Hf2MnAl3 (space group R-3m), (11-20) surface
functional: DFT-r2SCAN
WF: 4.29 eV

Cs2Dy2SeS3 (space group R-3m, rhombohedral)
functional: r2SCAN+rVV10
remark: 4f moments left out
magnetization M: 0.00 Bohr magnetons per atom

NaAgSnTe2 (space group Pnma, orthorhombic), (100)-oriented surface
functional: r2SCAN+rVV10
E_surf: 0.30 J/m^2

Mg3Hf5O13 (space group P1, triclinic), (10-2)-oriented surface
functional: DFT-r2SCAN
E_surf: 1.57 J/m^2

Na6LiAl3Ge2O12 (space group Pc, monoclinic)
functional: DFT-HSE06
calculated smallest direct band-gap energy E_g,dir: 4.50 eV
calculated E_g^SOC: 4.48 eV

Ag7MnTiV7O8F32 (space group P1)
functional: DFT-r2SCAN
shear modulus: 12 GPa
Young modulus: 32 GPa

NaHg2AlO4 (space group P2/c)
functional: DFT-r2SCAN
ΔE vs. competing phases: 70 meV/atom

TiPt2Zn (space group P4/mmm, tetragonal)
functional: DFT-r2SCAN
magnetization M: 0.00 Bohr magnetons per atom

pyrochlore Pt2In2O7
functional: DFT-r2SCAN
calculated bandgap: 2.74 eV

Y4Ag2Sb (space group I-42d, tetragonal)
functional: r2SCAN+rVV10
magnetization M: 0.00 Bohr magnetons per atom

ThNiH3 (space group Cmcm, orthorhombic)
functional: DFT-r2SCAN
remark: the magnetic order is undecided
magnetization M: 0.02 Bohr magnetons per atom

Ni3RhPt2 (space group P4/mmm, tetragonal)
functional: DFT-r2SCAN
maximum magnetic moment on an individual atom: 1.00 Bohr magnetons
saturation magnetisation μ_0M_s: 0.67 T
absolute spin polarisation at the Fermi level: 59 %
FM stabilisation energy against the most favourable competing order: 25 meV per magnetic atom